DFT results

compound	symmetry	theory	percentage of the positive CTE contribution offset by negative-Grüneisen modes at 300 K (r2SCAN) [%]	orientationally averaged coefficient of linear thermal expansion αL at 300 K from fully quasiharmonic r²SCAN calculations [ppm/K]
Ba3CrN3	#176	r²SCAN	2	14.1